First-principles data

B3LYP-D4/C-PCM run on the intermediate in the aqueous cleavage of the Al-N bond of Al(OH)2(H2O)-NHAl(OH)2(H2O) (a cluster model of AlN) by acetic acid, 3 further explicit waters, etchant at 1 mol/L, a path on which the metal first binds the new group; at this point: with the bond whole and a new group other than water on the metal finished: Al–N_LG distance (LG: leaving group) = 1.927 Å